DFT results

With MACE-MPA-0 (machine-learned potential), we obtain for the I1 Pt1 Sr2(100) surface (space group P21/m) (12.3 Å film) a specific surface energy of 0.2 J/m^2. Calculations on Mg3RhAg2 (space group P-3m1) with MACE-MPA-0 (machine-learned potential) (remark: without LO-TO splitting) yield an ω_max(Γ) of 247 cm⁻¹. With PBEsol, we obtain for Al1 As1 Ga2 P2 (space group C2) an average DOS within approximately ±0.4 eV of the Fermi level of 0.327 states/eV per atom. With MACE-MPA-0 (machine-learned potential), we obtain for P at the B position (P_B) in B3 Ru7 (space group P63mc) (1 in 12) an energy of substitution of -0.4 eV. With PBEsol, we obtain for In at the Si position (In_Si) in Ga1 Mo6 Si1 (space group Pm-3) (1 in 4) an average DOS within approximately ±0.4 eV of the Fermi level of 0.477 states/eV per atom. With HSE06, we obtain for a neutral Cu vacancy (V_Cu) (site 1 of 3) in Al1 Cu2 In1 O4 (space group C2/m) (32-atom cell, from the pure elements) (remark: doubtful: it includes the strain energy of another functional's geometry) a ΔEf of 1.7 eV. With PBEsol, we obtain for Cs2 H5 N1 (space group Cm) an average electron effective mass of 0.88 mₑ. Calculations on the (100) surface of In3B2PAs4 (space group Imm2) (5.7 Å film) with PBEsol yield an average DOS within approximately ±0.2 eV of the Fermi level of 0.219 states/eV per atom. Calculations on Co1 O6 Sc2 Sn1 (space group R3) with LDA yield a largest on-site spin moment of 2.543 μB. Experimentally, undoped Ge1 Se2 (amorphous) has an optical gap of 2.2 eV (optical absorption). Calculations on W at the Ge position (W_Ge) (site 1 of 2) in Ge1 Se2 (space group Fdd2) (1 in 12) with HSE06 (remark: doubtful) yield a calculated largest energy gap near the Fermi level of 1.141 eV. With HSE06, we obtain for the O4 Ti1 W1(001) surface (space group P21) (15.2 Å film) an ionization potential of 6.2 eV. With N12, we obtain for a neutral Mg vacancy (V_Mg) in Cu1 Ir1 Mg3 Y3 Zn1 (space group P3) (27-atom cell, from the pure elements) (remark: doubtful: it includes the strain energy of another functional's geometry) a ΔEf of 1.7 eV. With PBEsol+D3, we obtain for the S4 Te1 Zn5(100) surface (space group I-4) (8.7 Å film) an E_vac − E_CBM of 3.6 eV. With HSE06, we obtain for a neutral Ni vacancy (V_Ni) in Heusler ScNi2Ga (32-atom cell, from the pure elements) (remark: doubtful: it includes the strain energy of another functional's geometry) a ΔEf of 0.5 eV. Calculations on a neutral Sb vacancy (V_Sb) in Pt1 Sb1 Sr1 (space group P-6m2) (24-atom cell) with AM05 yield an average DOS within approximately ±0.4 eV of the Fermi level of 0.522 states/eV per atom. With AM05, we obtain for Au2 Hf1 Hg1 Li2 (space group Cm) a mean atomic volume of 17 Å³ per atom. With r²SCAN, we obtain for As3 Ca4 P1 Pd4 (space group Fmm2) an average distance from P to its 3 nearest neighbors of 2.336 Å. With vdW-DF-C09, we obtain for Ga1 Rh5 Y6 (space group Immm) (remark: doubtful: it includes the strain energy of another functional's geometry) an E_f of -0.8 eV atom⁻¹. With r²SCAN+D3(BJ)-ATM, we obtain for Ru substituting for In (site 1 of 7) in In7P4As3 (space group R3m) (1 in 21) (remark: doubtful) a calculated largest energy gap near the Fermi level of 0.352 eV. Calculations on Al7PAs6 (space group Cm) with r²SCAN yield an a of 13.25 Å, a b of 3.994 Å and a unit-cell edge length c of 11.98 Å. With r²SCAN+SOC, we obtain for Mg1 Sn3 (space group I4/mmm) an average DOS within approximately ±0.4 eV of the Fermi level of 0.476 states/eV per atom. With rVV10, we obtain for a neutral S vacancy (V_S) (site 3 of 3) in Mo1 S3 Se1 W1 (space group Imm2) (24-atom cell, from the pure elements) a ΔEf of 3.2 eV. With r²SCAN, we obtain for the Cu2 La1 Y1(110) surface (space group Fm-3m) (9.9 Å film) a mean distance to the closest neighbouring atom of 2.847 Å, an extent of the slab's atomic coordinates along the surface normal of 8.213 Å and a minimum interatomic distance of 2.837 Å. Calculations on Bi at the Te position (Bi_Te) (site 1 of 3) in a sheet of Pt4 S2 Se3 Te3 (1 in 6) with HSE06+D3(BJ) (remark: doubtful: it includes the strain energy of another functional's geometry) yield an energy of substitution of 0.2 eV. With rev-vdW-DF2, we obtain for the Co3 Ni1(111) surface (space group Pm-3m) (8.0 Å film) (remark: doubtful: it includes the strain energy of another functional's geometry) a specific surface energy of 2.4 J/m^2. With r²SCAN+rVV10+SOC, we obtain for Pb at the Si position (Pb_Si) (site 5 of 8) in Ge3 Si8 Sn5 (space group P1) (1 in 16) a calculated largest energy gap near the Fermi level of 0.204 eV and a calculated HOMO-LUMO energy gap ΔEHL of 0.204 eV. Calculations on Al substituting for Fe in Ba3FeO4 (space group R-3c) (1 in 4) with r²SCAN+rVV10 (remark: doubtful: the moment doesn't fit the electron count, so bands are partly filled on this k-mesh) yield a total spin moment ms of the cell of 12.41 μB and a largest on-site spin moment of 3.220 μB. With HISS, we obtain for Si at the C position (Si_C) (next to 2 Mo, 1 Ti and 3 Zr) in C4 Mo1 Ti1 Zr2 (space group P-1) (1 in 16) an average DOS within approximately ±0.4 eV of the Fermi level of 0.191 states/eV per atom. Calculations on FeZn2Al4Ga2 (space group Amm2) with PBEsol yield a calculated E_gap of 0.0 eV. With HISS, we obtain for Au at the Si position (Au_Si) in C2 N4 Si1 (space group Pn-3m) (1 in 8) a calculated largest energy gap near the Fermi level of 4.533 eV, a total spin moment ms of the cell of 3 μB and a largest on-site spin moment of 1.010 μB. With HSE12, we obtain for the (001) surface of BaSO4 (space group Pnma) (3.6 Å film) (remark: doubtful: it includes the strain energy of another functional's geometry) a specific surface energy of 0.4 J/m^2. Calculations on In4 S2 Se1 Te3 (space group Imm2) with PBEsol yield an average DOS within approximately ±0.4 eV of the Fermi level of 0.395 states/eV per atom.